First-principles data

HfO2 (space group Pca21), Zr on Hf's site / HSE06 / M_tot (q = 0) 0 Bohr magnetons / M_tot (q = -1) 1 Bohr magnetons